1. gaseous Sn(SiF2CH3)(CH3)3: ωB97X-D3(BJ) dipole moment 2.33 D
2. gaseous MoH(SiCl3)Cl4: ωB97X-D3(BJ) dipole moment 1.11 D
3. gaseous cyclo[CH2CH2CHCHCHCHCHCH]: PBE0-D3(BJ) dipole moment 0.85 D, HOMO energy -6.10 eV, calculated HOMO-LUMO gap 4.81 eV, zero-point energy 412.2 kJ/mol, standard entropy at 298 K 344 J/(mol K)
4. gaseous As(SMe)3, name: tris(methanethiolato)arsine: ωB97M-V without VV10//ωB97X-D3(BJ) dipole moment 0.75 D
5. gaseous Nb(CH3)3F2: ωB97X-D3(BJ) dipole moment 0.01 D
6. gaseous Y(SiClF2)Cl2: ωB97X-D3(BJ) dipole moment 0.58 D
7. gaseous Ti(CH3CH(CH3)O)3I: ωB97X-D3(BJ) dipole moment 4.62 D
8. gaseous MoH2(CH2CHCHCH2)2: ωB97X-D3(BJ) dipole moment 0.43 D
9. gaseous Mo((CH3)3CNH)((CH3)3CN)(NH2NH)Cl2: ωB97X-D3(BJ) dipole moment 6.78 D
10. gaseous Pt(SiH2Cl)(CH3)2(cod)Cl, cod: 1,5-cyclooctadiene: ωB97X-D3(BJ) dipole moment 6.17 D
11. gaseous Sn(OH)Cl3: ωB97X-D3(BJ) dipole moment 1.39 D
12. gaseous Y(hfac)3(C4H6N2)2 (C4H6N2 has SMILES Cn1ccnc1), from the crystal with space group C2/c, 2 formula units per primitive cell, hypothetical packing copied from the Dy analogue, an ordered model of a disordered crystal: rev-vdW-DF2 dipole moment 3.07 D, lowest harmonic wavenumber 8 cm-1, mean Y-O bond length 2.340 Å, mean Y-N bond length 2.482 Å
13. gaseous BCl(CH2CH3)2: ωB97X-D3(BJ) dipole moment 1.67 D
14. gaseous Sb(SiMe3)Cl2, name: dichloro(trimethylsilyl)antimony: ωB97M-V without VV10//ωB97X-D3(BJ) dipole moment 3.68 D
15. gaseous Hf(NHSi(NH2)3)Cp2Cl: ωB97X-D3(BJ) dipole moment 2.71 D
16. gaseous RuHBr(CO)3: ωB97X-D3(BJ) dipole moment 3.07 D
17. gaseous YbC10H12N, the monomer of Yb2(C5H5)4(NH2)2, from the crystal with space group I222: rev-vdW-DF2 dipole moment 0.26 D, lowest harmonic wavenumber 6 cm-1
18. gaseous SiHBrClSiBr3: ωB97X-D3(BJ) dipole moment 0.76 D
19. gaseous Cr(CO)4(CNMe), name: tetracarbonyl(methyl isocyanide)chromium: ωB97M-V without VV10//ωB97X-D3(BJ) dipole moment 7.02 D
20. gaseous IrH(EtCp)(GeH3): ωB97X-D3(BJ) dipole moment 4.59 D
21. gaseous Pt(NH2)2(CO)2: ωB97X-D3(BJ) dipole moment 2.11 D
22. gaseous MoH(BH2NC(CH3)3)((CH3)3CN)Cl2: ωB97X-D3(BJ) (remark: a species has a lower, rearranged form) dipole moment 4.75 D
23. gaseous MoH2(EtCp)(HCOO): ωB97X-D3(BJ) dipole moment 2.33 D
24. gaseous SeH(OSiMe3), name: hydrido(trimethylsiloxo)selenium: ωB97M-V without VV10//ωB97X-D3(BJ) dipole moment 1.29 D
25. gaseous MoOCl2I2: ωB97X-D3(BJ) dipole moment 0.30 D
26. gaseous SiF2(CH3)(N(CH3)2): ωB97X-D3(BJ) dipole moment 2.66 D
27. gaseous SiH(N(CH3)2)2(SCH3): ωB97X-D3(BJ) dipole moment 1.46 D
28. gaseous Si(CH2CH3)(N(CH3)2)3: ωB97X-D3(BJ) dipole moment 0.29 D
29. gaseous Cr(CO)5(OH2), name: aquapentacarbonylchromium: ωB97M-V without VV10//ωB97X-D3(BJ) dipole moment 5.09 D
30. gaseous SiHI2NHN(CH3)2: ωB97X-D3(BJ) dipole moment 3.09 D
31. gaseous MgCpI: ωB97X-D3(BJ) dipole moment 2.95 D
32. gaseous Ni(PH2)Cl: ωB97X-D3(BJ) dipole moment 4.45 D